First-principles data

Task: estimate the HSE result for a two-dimensional (2D) nanosheet of Cd2SeTe (remark: doubtful: this k-mesh is coarse for a metal).
Answer: E_vac − EF 4.90 eV

Q: What does PET-OMAD-S (machine-learned potential) give for BaCaMg4Bi4 (space group Cmmm, no. 65)?
A: The mean atomic volume is 30.3 A^3/atom.

Task: estimate the v2-sregTM result for CuZnGaO3 (space group P3m1) (on the lattice of CuZnAlO3).
Answer: density of electronic states g(E) within roughly 0.2 eV on either side of the Fermi level 0.695 states/eV per atom

Task: estimate the HSE12s result for NiAs-type chromium monosulfide (lattice parameters set to NbS values).
Answer: calculated energy band gap 0.00 eV

Task: estimate the GGA-PBEsol result for CrPd2Cu (space group Fmmm) (remark: doubtful: it relaxed to a cell whose proportions differ from the given one's by over 8%).
Answer: magnetization M 0.00 μB per atom

Task: estimate the SevenNet-l3i5 (machine-learned potential) result for TaNi2Mo8 (space group C2/m, no. 12) (remark: without LO-TO splitting).
Answer: highest optical phonon frequency at Γ 214 cm^-1

Task: estimate the r²SCAN result for CuCNS (space group P6_3mc, no. 186) (uniaxial strain ε = -1.5% along [11-20]).
Answer: CBM effective mass 0.76 m_e

Task: estimate the PET-OMat-S (machine-learned potential) result for Ga2AlN3 (space group P3m1, no. 156) ((0001) in-plane biaxial strain of +2%).
Answer: mean atomic volume 11.7 A^3/atom

Task: estimate the r²SCAN result for WRu3 (space group Imm2) (-1.5% uniaxial strain along [001]).
Answer: lattice constant a 2.761 angstrom, lattice constant b 8.711 angstrom, lattice constant c 4.670 angstrom, volumetric mass density 14.40 g/cm³, average distance from each atom to its closest neighbor 2.670 angstrom and shortest Ru–X distance (X in the first shell) 2.666 angstrom

Task: estimate the r²SCAN result for WNb (space group Cmme, no. 67).
Answer: lattice constant a 3.210 angstrom, lattice constant b 4.570 angstrom, lattice constant c 9.178 angstrom, volumetric mass density 13.65 g/cm³, average distance from each atom to its closest neighbor 2.748 angstrom and minimum pair distance r_min around W sites 2.704 angstrom

Q: What does DFT-LDA give for a sheet of WMoS4?
A: The IP is 6.07 eV.

Task: estimate the SOGGA result for Na3PuO4 (space group Fmmm, no. 69).
Answer: magnetization M 0.38 μB per atom

Q: What does PET-OMat-S (machine-learned potential) give for Ta4Nb3 (space group I4/mmm, no. 139)?
A: The bulk modulus B0 is 179 GPa.

Task: estimate the SevenNet-l3i5 (machine-learned potential) result for Si2CN4 (space group Aea2, no. 41).
Answer: mean atomic volume 13.4 A^3/atom

Task: estimate the MACE-MPA-0 (machine-learned potential) result for MnRh5Co2 (space group I4/mmm, no. 139).
Answer: G_Hill 114.0 GPa, aggregate Young's modulus Y (VRH) 290.3 GPa, elastic constant C11 321.5 GPa, elastic constant C12 163.3 GPa, elastic constant C13 161.2 GPa and elastic constant C33 303.4 GPa

Q: What does GGA-PBEsol give for Sc4SnAsTe2 (space group P2/m)?
A: The mean atomic volume is 23.4 A^3/atom.

Task: estimate the r²SCAN result for MnAgF6 (space group R-3, no. 148) (lattice parameters set to ReAgF6 values).
Answer: density of electronic states g(E) within roughly 0.2 eV on either side of the Fermi level 1.016 states/eV per atom, spin polarization ratio near the Fermi energy 11.34 % and max. atomic spin moment ms 2.799 Bohr magnetons

Q: What does GGA-PBEsol give for CrAu3 (space group I4/mmm, no. 139)?
A: The lattice constant a is 4.052 angstrom, the lattice constant c is 15.98 angstrom, the volumetric mass density is 16.28 g/cm³ and the average distance from each atom to its closest neighbor is 2.832 angstrom.

Task: estimate the HSE result for CoIrPt4Al8 (space group C2/m).
Answer: mean atomic volume 14.8 A^3/atom

Q: What does r²SCAN give for YScNb3C4 (space group Cm) (+1.2% biaxial strain in the (001) plane)?
A: The mean atomic volume is 13.8 A^3/atom.

Q: What does GGA-PBEsol give for chromium mononitride (CrN) (space group I4/mmm, no. 139) (uniaxial strain ε = -2% along [100])?
A: The calculated energy band gap is 0.00 eV.

Q: What does PET-MAD-S 1.6 (machine-learned potential) give for NaClF (space group I4/mmm) (+0.8% biaxial strain in the (110) plane)?
A: The elastic strain energy is 0.411 meV/atom and the ⟨σ∥⟩ (tension positive) is 0.470 GPa.

Q: What does GGA-PBEsol give for Mn2Fe3Ni2 (space group I4mm, no. 107) (remark: doubtful)?
A: The lattice constant a is 2.435 angstrom, the lattice constant c is 24.60 angstrom, the volumetric mass density is 8.989 g/cm³, the average distance from each atom to its closest neighbor is 2.425 angstrom, the shortest Ni–X distance (X in the first shell) is 2.435 angstrom and the longest Ni–neighbour distance in the first coordination sphere is 2.482 angstrom.

Q: What does HSE give for In3GaAs3P (space group P4/mmm, no. 123) ((001) in-plane biaxial strain of -1.2%)?
A: The density of electronic states g(E) within roughly 0.2 eV on either side of the Fermi level is 0.395 states/eV per atom.